r²SCAN predicts that Au4 Ge3 In1 Sr2 (P4̄m2) has a theoretical E_g (with SOC) of 0.00 eV. HSE06 predicts that Tl9SmTe6 (I4/m) (remark: 4f levels left out) has a theoretical bandgap of 0.73 eV. r2SCAN+U+rVV10 gives Cl2 F2 Fe1 (Cmmm) an EFG V_zz (Fe) of -2.71 ×10²¹ V/m², an asymmetry parameter of the electric field gradient at Fe of 0.26, an EFG V_zz (Cl) of 23.0 ×10²¹ V/m², an asymmetry parameter of the electric field gradient at Cl of 0.81, a magnitude of C_Q(Cl) of 45.5 MHz and a position of the highest-frequency peak in the chlorine NQR spectrum of 25.1 MHz. r²SCAN predicts that Ca1 Cl4 Zn1 (I4₁/a) has an electron effective mass in the ab plane of 0.47 m0 and an electron m* (∥ c) of 0.71 m0. r²SCAN predicts that Ca1 Pd9 Sb2 (P4/mmm) has a real relative permittivity (n² − k²) at 633 nm of -4.9 and a dielectric loss factor ε″ at 633 nm wavelength of 26. r²SCAN gives Ga1 Sc1 Y1 (P6̄2m) a rigidity modulus of 43.3 GPa, a modulus of elasticity of 107 GPa, a Poisson ratio of 0.24, a mass density of 4.71 g/cm3, a hydrostatic bulk modulus of 68.5 GPa and a universal elastic anisotropy index of 0.87. r²SCAN gives Ta5NbRu6 (Immm) an interband imaginary permittivity ε″ at 0.5 eV of 57, an interband imaginary permittivity ε″ at 0.75 eV of 29, an interband imaginary permittivity ε″ at 1 eV of 31, an interband imaginary permittivity ε″ at 1.25 eV of 34, an interband imaginary permittivity ε″ at 1.5 eV of 35 and an interband imaginary permittivity ε″ at 2 eV of 29. r²SCAN gives Ni2 Zr1 (Fd3̄m) a Drude plasma frequency of 3.46 eV, an rms Fermi velocity ⟨v_F²⟩^(1/2) of 2.53 ×10⁵ m/s and a ρ·λ of 10.8 ×10⁻¹⁶ Ω m². r2SCAN+rVV10 predicts that Eu1 In2 P2 (P6₃/mmc) has a Eu 5d contribution to N(E_F) in states per eV per Eu atom of 0.074, a Eu 4f contribution to N(E_F) in states per eV per Eu atom of 0.029, an In 5s contribution to N(E_F) in states per eV per In atom of 0.005, an In 5p contribution to N(E_F) in states per eV per In atom of 0.004 and a P 3p contribution to N(E_F) in states per eV per P atom of 0.016. r²SCAN predicts that Ba1 Mg3 (Cmcm) has a C44 of 5.0 GPa, a C55 of 20.5 GPa and a C66 of 9.1 GPa. r2SCAN+U gives As1 Co2 Ni1 O6 (R3) a Ni 3d orbital occupancy per atom of 8.2, an occupied Ni 3d band centre relative to the VBM of -2.94 eV, a Co 3d orbital occupancy per atom of 7.2, an occupied Co 3d band centre relative to the VBM of -2.36 eV, an As 4s orbital occupancy per atom of 0.7 and an occupied As 4s band centre relative to the VBM of -9.91 eV. r²SCAN gives Y8CoZn2 (C2/m) a maximum spin moment within an atomic sphere of 1.59 μB.